| Crystal | Space group | Functional | Orientationally averaged effective hole mass (harmonic average) [m_0] |
|---|---|---|---|
| RbTe | Pbam, orthorhombic | DFT (PBEsol) | 0.549 |